First-principles data

HSE06-D3(BJ)//r2SCAN+rVV10 predicts that the reaction O-H* + Hf(NMe2)4 → O-Hf(NMe2)3* + HNMe2 (Hf(NMe2)4 = tetrakis(dimethylamido)hafnium) at a full inhibitor layer of (dimethylamino)trimethylsilane (bound by SiMe3(NMe2) + H* → SiC3H9* + C2H7N; 2.5 per nm²), less one molecule per cell, on amorphous Si<sub>2</sub>N<sub>2</sub>O surface terminated with 1.7 NH<sub>2</sub>, 3.4 OH and 3.4 NH groups per nm² (A = 1.18 nm² per cell) (remark: not checked against measurements; its edge-sharing tetrahedra may be unusually reactive; one patch of a glass that a learned potential made; the slab has a lower form) has an apparent barrier (transition state vs. separated reactants) of -0.27 eV, an activation barrier relative to the adsorbed state of 0.66 eV, a ΔE‡ shift of the TS level by the inhibitor (inhibited − uninhibited, best site on each) of 1.19 eV, an energy of the adsorbed products relative to the separated reactants of -1.36 eV and an E(separated products) − E(separated reactants) of -0.76 eV.

transition-state theory on optB88-vdW//r2SCAN+rVV10 gives the reaction Ru(EtCp)2 → Ru(EtCp)* + EtCp* (Ru(EtCp)2 = bis(ethylcyclopentadienyl)ruthenium) at a full inhibitor layer of aniline (bound by aniline + OH* → C6H6N* + H2O; 4.9 per nm²), less one molecule per cell, on wurtzite ZnO(0001) surface hydroxylated with 5.6 OH/nm² at bridging sites (10 Pa gas pressure, 1.44 nm² cell) (remark: not checked against measurements; a structure isn't fully relaxed; a surface atom is drawn up, over an unknown barrier; from a constrained structure, not a true saddle; the final products' energy is unknown; the polar slab has an unscreened field; with estimated vibrations) a log10 of the net rate per site in s⁻¹ at 150 °C, ignoring competing reactions of -93.9, a log10 of the net rate per site in s⁻¹ at 250 °C, ignoring competing reactions of -76.1 and a log10 of the net rate per site in s⁻¹ at 350 °C, ignoring competing reactions of -64.0.

optB88-vdW//r2SCAN+rVV10 predicts that bis(ethylcyclopentadienyl)ruthenium adsorbed on a full inhibitor layer of phenol (bound by phenol → C6H5O* + H*; 1.7 per nm²) on amorphous Si<sub>3</sub>N<sub>4</sub> film surface with NH<sub>2</sub> and NH site densities of 4.3 and 4.3 nm⁻², respectively (A = 1.16 nm² per cell) (remark: not checked against measurements; one patch of a glass that a learned potential made; the slab has a lower form) has a molecular adsorption energy, E(surface + molecule) − E(surface) − E(molecule) of -1.32 eV.

r2SCAN+rVV10 gives H2 adsorbed on AlN(0001), with NH2 on three in four of the top Al atoms and NH3 on the rest, carrying the product of Mo(PhEt)2 → Mo(PhEt)* + PhEt (1.00 nm² cell) (remark: its electronic state is in doubt; the polar slab has an unscreened field; the precursor's own reaction is doubtful) a closest H···H contact between the adsorbed molecule and the surface of 2.54 Å and a Q<sub>Bader</sub>(adsorbate) of 0.00 e.

optB88-vdW//r2SCAN+rVV10 predicts that the reaction Ru(EtCp)2 → Ru(EtCp)* + EtCp* (Ru(EtCp)2 = bis(ethylcyclopentadienyl)ruthenium) on hydroxylated monoclinic HfO2(-111), with 2.3 terminal OH and 2.3 bridging OH per nm² (1.31 nm² cell) (remark: not checked against measurements) has an E(adsorbed products) − E(separated reactants), with the surface annealed of 0.65 eV.

transition-state theory on rev-vdW-DF2//r2SCAN+rVV10 gives the reaction Ru(tmm)(CO)3 → RuC6H6O2* + CO* (Ru(tmm)(CO)3 = tricarbonyl(trimethylenemethane)ruthenium) at a full inhibitor layer of butanethiol (bound by BuSH → C4H9S* + ½ H2; 5.0 per nm²), less one molecule per cell, on O-precovered Mo(110) (θ = 0.5 ML, threefold hollows, 2×1 structure) (10 Pa gas pressure, 1.82 nm² cell) (remark: not checked against measurements; a higher saddle may lie on the way; an unconfirmed saddle; the reference layer relaxed to a lower form; with estimated vibrations) an Arrhenius activation energy of the reaction from the adsorbed state at 250 °C of 2.27 eV, a log k (base 10, k in s⁻¹) for the surface reaction from the adsorbed state at 250 °C of -9.4, a log10 of the backward rate constant (s⁻¹) at 250 °C of 3.1 and a log10 of the forward rate per site in s⁻¹ at 250 °C, ignoring the reverse reaction of -20.2.

HSE06-D3(BJ)//r2SCAN+rVV10 gives the reaction Ru(acac)2(CO)2 → RuC12H14O6* (in which the surface's Si-Si bond parts; Ru(acac)2(CO)2 = bis(acetylacetonato)dicarbonylruthenium) on Si(100)-(2×1):H with one H per dimer atom (A = 2.36 nm² per cell) (remark: r2SCAN+rVV10 missed its lab check on barriers) an activation barrier relative to the adsorbed state of 2.43 eV and an apparent barrier (transition state vs. separated reactants) of 1.72 eV.

transition-state theory on optB88-vdW//r2SCAN+rVV10 (no better than guessing on published processes) gives the initial uptake of bis(acetylacetonato)dicarbonylruthenium with no inhibitor on (2×1)-reconstructed Si(100) with each dimer atom capped by a single H compared with amorphous SiO<sub>2</sub> bearing 4.1 OH/nm² (precursor supplied at 10 Pa) (remark: r2SCAN+rVV10 missed its lab check on sticking probabilities; first steps on ideal surfaces, not a film's selectivity; one patch of a glass that a learned potential made; the slab has a lower form; this approach missed its lab check on selectivity; uptake on H-terminated Si may be too low; uptake on SiO2 is rough) a log10 of the ratio of the uptake rate on H-terminated Si to that on SiO<sub>2</sub> at 250 °C of -3.2 and a log10 of the ratio of the uptake rate on H-terminated Si to that on SiO<sub>2</sub> at 350 °C of -3.0.